{"compound": "BaSrHfTiO6", "space_group": "Pmmm, orthorhombic", "method": "PBEsol+U", "remark": "doubtful: it includes the strain energy of another functional's geometry", "energy of mixing ΔE_mix (reference states: BaSrTi2O6 and BaSrHf2O6, both in space group P4/mmm) [meV per atom]": 6.591}